Simulation summary

We ran r²SCAN, from the Fermi surface on TiNbMo2 in #225 and found that its average Drude plasma frequency is 7.70 eV.
We ran r²SCAN on Li2Fe3NiSi2 in P-4m2 (no spin) and found that its crystal density is 6.06 g/cm3, its atomization energy per atom is 3.89 eV/atom and its DOS(EF) is 1.217 per eV per atom.
We ran r²SCAN+rVV10 on Be10P2Se7 in #156 and found that its magnetic moment per atom is 0.0 μ_B/atom.
When Ni3Bi5S2 in #164 is calculated with r²SCAN, the magnetic moment per atom is 0.0 μ_B/atom.